Simulation summary

Crystal, Case, Functional, Remark, ΔG(separated reactants → TS2) for Br–Br bond cleavage at 25 °C [kJ/mol]
the aqueous oxidation of the Al-N bond of Al(OH)2(H2O)-NH2 (a cluster model of AlN) by Br2, "3 further explicit waters, etchant at 1 mol/L, multistep oxidation", ωB97M-V/C-PCM//B3LYP-D4, "this method missed its lab check; no saddle was found, so a constrained structure stands in for it; includes the metal's uptake of water; the metal may hold too few waters", 15.7